With DFT-r2SCAN, we obtain for BeO in P4_2/mnm, no. 136 (temperature: 300, grain: 20) a maximum directional lattice thermal conductivity at 300 K from the Boltzmann transport equation with r2SCAN of 300.47 W/m-K, an isotopically pure average lattice thermal conductivity at 300 K (r2SCAN, BTE) of 208.60 W/m-K, a four-phonon contribution to the total scattering rate of heat-carrying phonons at 300 K (BTE, r2SCAN) of 4.1 %, a phonon MFP at 50% of cumulative κL at 300 K from the Boltzmann transport equation with r2SCAN of 106.3 nm, a κph,a (300 K, r2SCAN BTE) of 160.13 W/m-K and a κ_lat,b (300 K, BTE, r2SCAN) of 160.13 W/m-K. Measurements on BeO (bromellite, P63mc) find a thermal conductivity of 370 W/(m K) (in the basal plane).

With r²SCAN+rVV10, we obtain for Rb7Na3Er4IO3F21 in R3, no. 146 a mean atomic volume of 17 Å³ per atom.

Calculations on V2B3N2F7 in P312, no. 149 with r²SCAN+U+rVV10 (remark: the magnetic order is undecided) yield a largest atom-resolved magnetic moment of 2.30 μB, a magnetisation μ0M of 0.19 T and a ferromagnetic stabilization energy relative to the lowest competing magnetic order of -90 meV per magnetic atom.

With Boltzmann equation in r²SCAN, with Mg's mass set to 65.4, we obtain for Sc2MgO4 in Fd-3m, no. 227 (temperature: 300, mass of: Mg, mass: 65.4) an off-diagonal share of the phonon thermal conductivity at 300 K from r2SCAN Boltzmann transport with one atomic species assigned a different mass of 2.88 %, a Γ_4ph/Γ_total of heat-carrying phonons at 300 K (r2SCAN, BTE, mass of one element changed) of 3.4 %, a mean free path above which phonons carry half of the heat at 300 K (Boltzmann transport equation, r²SCAN, altered mass for one element) of 120.3 nm, an a-axis lattice thermal conductivity κ_lat at 300 K with mass substitution on one element (r2SCAN, phonon BTE) of 22.00 W/m-K, a r2SCAN lattice thermal conductivity κ_lat in the b direction at 300 K from the Boltzmann transport equation with one element's mass altered of 22.00 W/m-K and a κL along c at 300 K (r2SCAN BTE, mass of one atomic species changed) of 22.00 W/m-K.

With DFT-r2SCAN, we obtain for KFeS2 in C2/c a magnetization M of 0.0 μB per atom.

Calculations on Sc3PbTe6 in C2/m, no. 12 with DFT-r2SCAN yield a mean atomic volume of 34 Å³ per atom.

Calculations on BaMgPdPtO6 in P-31m (temperature: 300) with DFT-HSE06 yield a lattice thermal conductivity along the c axis at 300 K (BTE, HSE06) of 2.56 W/m-K.

With DFT-r2SCAN, we obtain for Sn33AuBa3 in R3m, no. 160 an elastic modulus of 38 GPa.

With DFT-r2SCAN, we obtain for TaHf2Sc7N10 in P2/m, no. 10 a rigidity modulus of 185 GPa and an elastic modulus of 442 GPa.

With DFT-r2SCAN, we obtain for the BeSb2(112) surface in P4_12_12, no. 92 a specific surface energy of 0.6 J/m².

With DFT-HSE06, we obtain for WTaLiO6 in R3, no. 146 a theoretical bandgap energy of 4.5 eV.

Calculations on CuLiAsP3 in P2_1, no. 4 (temperature: 600, bands: hse06, carriers: holes, doping: 19) with phonons at Γ and the response to a field (r²SCAN+rVV10) yield a static permittivity entered in the AMSET transport calculation of 12.3 and a ħω_po of 38 meV.

With perturbation theory (r²SCAN), we obtain for Se5S in P2/c (temperature: 600, bands: hse06, carriers: electrons, doping: 19) an electronic relative permittivity εel provided to AMSET of 8.4.

Calculations on Zn2Mg5Se7 in P3m1, no. 156 with an independent-particle absorption spectrum (r²SCAN, shifted to G0W0's gap) yield a theoretical optical absorption edge minus bandgap of 1.11 eV, a double refraction for 589 nm light of 0.153 and a refractive index at 589 nm of 2.51.

Calculations on RbTeO3 in Fm-3m, no. 225 with DFT-r2SCAN yield a density of 6.17 g/cm^3, an energy above the lowest-energy combination of other phases of 138 meV/atom and a cohesive energy of 3.58 eV per atom.

With DFT-r2SCAN, we obtain for Sn2ZnCl6 in P-1, no. 2 a magnetization M of 0.0 μB per atom.

With Boltzmann equation in r²SCAN, we obtain for TlLa2Mo2O8(AsO4) in C2/c (temperature: 300) a directionally averaged lattice thermal conductivity κL at 300 K from the r2SCAN phonon BTE of 1.09 W/m-K, a smallest principal value of the lattice thermal conductivity tensor at 300 K from the Boltzmann transport equation with r²SCAN of 0.92 W/m-K, a lattice thermal conductivity anisotropy ratio κ_max/κ_min at 300 K (BTE, r2SCAN) of 1.40, a r2SCAN average phonon linewidth-to-frequency ratio at 300 K of 3.4 % and a wave-like tunneling fraction of the lattice thermal conductivity at 300 K from the Boltzmann transport equation with r2SCAN of 40.30 %.

With r²SCAN+rVV10, we obtain for Mg3H4O in P3m1 a magnetization M of 0.0 μB per atom.

With DFT-r2SCAN, we obtain for the Sn6CaBa(113) surface in P4/mmm, no. 123 a specific surface energy of 0.4 J/m².

Calculations on Be6Li in R-3, no. 148 (spin-orbit: if heavy) with isotropic Eliashberg theory in r²SCAN yield an isotropic Migdal–Eliashberg critical temperature of 0.5 K.

With DFT-r2SCAN, we obtain for NbMg6O8 in Cmmm, no. 65 a theoretical Kane energy EP of the lowest direct interband transition of 0.00 eV.

With HSE06, on the structure from r²SCAN+U, we obtain for Cu2SrO3 in Cmmm, no. 65 an electronic dielectric constant of 4.60.

Calculations on the PdMgO3(001) surface in C2/m, no. 12 with r²SCAN+rVV10 yield an IP of 4.7 eV.

Calculations on CdZnSb2 in Pca21 (temperature: 600, bands: hse06, carriers: electrons, doping: 19) with strained cells' levels (r²SCAN, without spin-orbit coupling) yield a conduction-band deformation potential of 2.1 eV.